Calculated properties

[hybrid DFT (HSE06)] ordered Hf0.5Zr0.5O2 (Pc), Al_{Hf}-F_{O}, polar orthorhombic phase, Hf and Zr in alternate (001) planes, charge -1, spin 1/2, on the O site with 2 Hf and 1 Zr at a mean 2.11 Å, about C1 symmetry, nucleus: Zr with 7 O at 2.07 to 2.26 Å, 3.52 Å from the atom with the most spin (remark: hardly checked against measurements for such a metal; much of the isotropic part may be the PAW potential's error; the isotropic part is numerically unsure by about 3 MHz; the orbital term is left out, and may be large; the isotropic part lacks core polarization): zirconium-91 principal hyperfine coupling (smallest in magnitude) = -14.9 MHz, A(⁹¹Zr) principal value (middle in magnitude) = -18.0 MHz, largest-magnitude principal value of the ⁹¹Zr hyperfine tensor = -19.1 MHz
[hybrid DFT (HSE06)] monoclinic zirconium oxide (P21/c), C_{O}-Sr_{Zr}, charge +1, spin 1/2, on the O site with 3 Zr at a mean 2.09 Å, about C1 symmetry, nucleus: Zr with 7 O at 2.02 to 2.42 Å and 1 C at 2.77 Å, 2.77 Å from the atom with the most spin (remark: this charge is never the stable one; the isotropic part is numerically unsure by about 3 MHz; the isotropic part lacks core polarization): zirconium-91 principal hyperfine coupling (smallest in magnitude) = 2.84 MHz, A(⁹¹Zr) principal value (middle in magnitude) = 7.18 MHz, largest-magnitude principal value of the ⁹¹Zr hyperfine tensor = 8.03 MHz
[hybrid DFT (HSE06)] wurtzite AlN (P63mc), Hf on Al's site next to Zr on Al's site, charge 0, spin 1, about Cs symmetry, nucleus: Zr with 5 N at 2.09 to 2.79 Å, part of the defect and with the most spin (remark: hardly checked against measurements for such a metal; the ground state is unsure; much of the isotropic part may be the PAW potential's error; the isotropic part is numerically unsure by about 3 MHz; the orbital term is left out, and may be large; the isotropic part lacks core polarization): zirconium-91 principal hyperfine coupling (smallest in magnitude) = -5.20 MHz, A(⁹¹Zr) principal value (middle in magnitude) = 18.1 MHz, largest-magnitude principal value of the ⁹¹Zr hyperfine tensor = 18.9 MHz